Crystal; Space group; Theory; Electronic density of states near the Fermi level (within about 0.2 eV) [states/eV per atom]
monoclinic intermetallic Ru2Rh; C2/m, No. 12; DFT-r2SCAN; 0.938